Calculated properties

We ran BSE on r²SCAN on (SF3)(BF4) [P21/m] and found that its sulfur K-edge XANES linear dichroic signal is 2.15 Mb and its E$_{CBM}$ − E$_{peak}$ for the first S K-edge XANES peak (BSE) is 7.6 eV.
We ran BSE on r²SCAN on SOF$_2$ [Pmn2$_1$, No. 31] and found that its sulfur K-edge XANES linear dichroic signal is 1.79 Mb and its E$_{CBM}$ − E$_{peak}$ for the first S K-edge XANES peak (BSE) is 6.9 eV.
When Cu$_2$HgGeSeS$_3$ [Cm, No. 8] is calculated with BSE on r²SCAN, the sulfur K-edge XANES linear dichroic signal is 0.46 Mb and the E$_{CBM}$ − E$_{peak}$ for the first S K-edge XANES peak (BSE) is -0.7 eV.
We ran BSE on r²SCAN on SiS$_2$F$_{12}$ [R-3, No. 148] and found that its sulfur K-edge XANES linear dichroic signal is 2.21 Mb and its E$_{CBM}$ − E$_{peak}$ for the first S K-edge XANES peak (BSE) is 7.3 eV.
When (SOF$_3$)(BF$_4$) [R3, No. 146] is calculated with BSE on r²SCAN, the sulfur K-edge XANES linear dichroic signal is 1.80 Mb and the E$_{CBM}$ − E$_{peak}$ for the first S K-edge XANES peak (BSE) is 6.8 eV.
We ran BSE on r²SCAN on S [R-3] and found that its sulfur K-edge XANES linear dichroic signal is 0.43 Mb and its E$_{CBM}$ − E$_{peak}$ for the first S K-edge XANES peak (BSE) is 1.9 eV.